First-principles data

Calculations on an interstitial H2 molecule in amorphous In-Ga-Zn oxide (In:Ga:Zn = 5:1:3) (mean over sites beside voids) with HSE06 + transition-state theory with r²SCAN prefactors (remark: a learned potential made the glass; not checked against measurements) yield a log10 of the per-second rate of H2 relocation over the lowest barrier, 0 charge state, 100 °C of -2.4, a log10 of the per-second rate of H2 relocation over the lowest barrier, 0 charge state, 250 °C of 1.8 and a log10 of the per-second rate of H2 relocation over the lowest barrier, 0 charge state, 400 °C of 4.1. With r²SCAN on HSE06 geometries, we obtain for the (As_Ga + V_Ga) complex in zinc-blende GaAs (F-43m, No. 216) (charge 0, spin 1/2, about C1 symmetry, nucleus: As with 4 As at 2.48 Å, part of the defect, 4.67 Å from the atom with the most spin) (remark: probably depends on the cell's size; rough, as it's sensitive to the k-mesh; the isotropic part lacks core polarization; in a test radical the isotropic part was over 25% off the all-electron value) an A_iso(⁷⁵As) of -5.36 MHz and a ⁷⁵As dipolar hyperfine coupling A_dip (A∥ = A_iso + 2A_dip) of 0.21 MHz. With r²SCAN with semicore states, we obtain for an O atom (bonded to 4 Zn at 1.89 to 2.05 Å) in a-InGaZnO (In:Ga:Zn = 1:3:6) (defect-free, quenched sample 7) (remark: such values missed their lab check; a learned potential made the glass) a NQCC C_Q for ¹⁷O of -1.93 MHz. Calculations on Pt on Zn's site in wurtzite ZnO (P63mc) (charge -1, spin 1/2, about Cs symmetry, nucleus: O with 3 Zn at 1.90 to 2.01 Å and 1 Pt at 2.04 Å, 2.04 Å from the atom with the most spin, mean of 2 alike) with DD-PBE0 on HSE06 geometries yield a ¹⁷O Fermi contact term of -6.86 MHz, an electron–nuclear dipolar coupling constant T for ¹⁷O (A∥ = A_iso + 2T) of -6.84 MHz, a ¹⁷O nuclear quadrupole coupling e²Qq/h of -2.81 MHz and a ∫(ρ↑ − ρ↓) dV over the atom's Voronoi cell of 0.034 electrons. With r²SCAN+rVV10, we obtain for the band of the bend of NH bonded to Mo and N (mixed with the rock of NH2 bonded to N; the higher in wavenumber of 2 such; one mode per cell) at the reacting site after the step O-MoCl4* + N2H4 → O-MoCl3(NHNH2)* + HCl (earlier: MoCl5 binds at O-H and loses Cl as HCl) on α-cristobalite SiO2(101) slab bearing 4.9 single silanols (≡Si-OH) per square nanometer of surface (1.6 nm² cell) (remark: the product may have lower forms) a weight of the assigned motion in the band of 63 %. With r²SCAN on r²SCAN+rVV10 geometries, we obtain for an N atom (bonded to 2 C and Hf, and to Si of the surface) of intact adsorbed HfCp(NMe2)3 on Si(100)-(2×1), with one F on each dimer atom (coverage 0.85 per nm²) (remark: partly dissociated, with a bond stretched by over 18%; at best metastable, as a reacted form is lower) a ground-state Bader charge of N of -1.46 e, a Bader charge on N in the core-hole state, including the charge of the hole of -1.30 e and a change in adsorbate Bader electron population from the ground state to the core-hole state (overestimates electron transfer) of 0.22. Calculations on an In atom (bonded to 6 O; 3.97 Å from the defect) at interstitial H (charge -1; as a hydroxyl; nearest metals Ga at 2.2 Å, Ga at 2.3 Å, Ga at 2.3 Å, Ga at 2.6 Å and Ga at 2.7 Å) in amorphous In-Ga oxide (In:Ga = 1:5) with LAK on r²SCAN geometries (remark: such values missed their lab check, which had only other elements; a learned potential made the glass; metals trap two of the electrons, and in HSE06 such forms are almost never as stable as charge +1; includes a lasting rearrangement of the glass) yield a quadrupole coupling constant C_Q of ¹¹⁵In of 171 MHz. With rev-vdW-DF2, we obtain for SiH3Cl* → SiH2Cl* + H* on Ni/Si-terminated NiSi(111) with 1.9 (Cp) per nm² already adsorbed (1.54 nm² cell) (remark: not checked against measurements; an adsorbed state may be short-lived) an energy of reaction with all species adsorbed separately of -1.15 eV. With HSE, we obtain for the (Be_Al + H_i) complex in 2H-AlN (in its lowest form at each charge) (remark: not checked against measurements) a relaxation volume in charge state 0 of 0.0 Å^3, a biaxial strain coefficient of the formation energy, (001) plane, tensile strain positive, charge state q = 0 of 102 meV/% and a strain derivative of the defect formation energy under uniaxial tension along [100], charge state 0 of 36 meV/%. With r²SCAN-D4//ωB97X-D3(BJ), we obtain for the gas-phase dissociative ionization e⁻ + NbF4(NHtBu) → NbF4 + NHtBu⁺ (rearranged) + 2 e⁻ (remark: not checked against measurements) a 0 K thermochemical limit for the reaction of 8.36 eV. Calculations on the water-only wet etch step on an oxidized Hf nitride surface (cluster Hf(OH)3-NHHf(OH)3, Hf-N bond hydrolyzed) (3 further explicit waters, in pure water, hydrolysis) with ωB97M-V/C-PCM//B3LYP-D4 (remark: this method missed its lab check; the metal has fewer neighbors than in many solids, so may react far more easily than its film; the metal may hold too few waters; ωB97M-V's barriers on metals are below measured ones; forms with a further bridge, which can be much lower, were left out) yield a Gibbs free energy barrier at 25 °C (largest rise from the reactants or any preceding minimum) of 83.8 kJ mol⁻¹ and a log10 of the Eyring rate constant per bond (s⁻¹) in pure water at 25 °C of -1.9. Calculations on aluminum-doped HfO2 in the polar Pca2_1 phase, Al on 12.5% of cation sites with compensating V_O on 3.12% of O sites (clamped to the polar phase's (001) plane at +2% biaxial strain, in its own lowest orientation, one quasi-random Hf28Al4O62 cell) with HSE06 on r²SCAN+rVV10 geometries (remark: not checked against measurements; the best-oriented polar phase is strongly distorted) yield a calculated band-gap energy (counting any defect levels) of 5.48 eV.